First-principles data

When B2NP in P3m1 (-1.5% biaxial strain in the (11-20) plane) is calculated with mBJ, the calculated E_g^dir is 1.705 eV.